- 5-atom molybdenum nucleus on the clean monoclinic WO3(001) surface, lowest form found, unreacted with the surface: r2SCAN+rVV10 (remark: this method missed its lab check) energy per atom relative to the bulk metal 1.73 eV, cohesive energy per atom of the adsorbed cluster, including its bonding to the surface, vs. free atoms (positive = bound) 4.26 eV
- 5-atom Al nanocluster on the (101) face of α-cristobalite SiO2 carrying 2.4 Me3SiO groups/nm² and 2.4 OH groups/nm², lowest form found, unreacted with the surface: r2SCAN+rVV10 (remark: this method missed its lab check; may include a change of the surface itself; an atom lies within the surface; rests on an intact structure that is metastable against reacting with the surface) energy per atom relative to the bulk metal 1.72 eV, cohesive energy per atom of the adsorbed cluster, including its bonding to the surface, vs. free atoms (positive = bound) 2.02 eV, energy cost of dividing into two surface-bound clusters with 3 and 2 atoms 2.95 eV
- 3-atom palladium cluster on an unsupported MoS2 monolayer with one out of 16 upper-layer S atoms missing, lowest form found, unreacted with the surface: PBEsol (remark: the same calculation in r2SCAN+rVV10 missed its lab check; a cluster fell apart in this method; the flat form isn't level) energy per atom relative to the bulk metal 0.95 eV, cohesive energy per atom of the adsorbed cluster, including its bonding to the surface, vs. free atoms (positive = bound) 3.49 eV
- Ru_3 supported on Si(100)(2×1)-Cl, two Cl per dimer (one on each dimer atom), lowest form found, including any reaction with the surface: rev-vdW-DF2 (remark: the same calculation in r2SCAN+rVV10 missed its lab check; may include a change of the surface itself; an atom lies within the surface; it reacts with the surface, and a lower structure may well be missing) energy per atom relative to the bulk metal 1.09 eV
- clean InP(110) surface with an adsorbed Au_5 cluster, lowest form found, unreacted with the surface: PBEsol (remark: the same calculation in r2SCAN+rVV10 missed its lab check; may include a change of the surface itself; rests on an intact structure that is metastable against reacting with the surface; the flat form isn't level) energy per atom relative to the bulk metal 0.55 eV, cohesive energy per atom of the adsorbed cluster, including its bonding to the surface, vs. free atoms (positive = bound) 3.18 eV, energy cost of dividing into two surface-bound clusters with 3 and 2 atoms -0.02 eV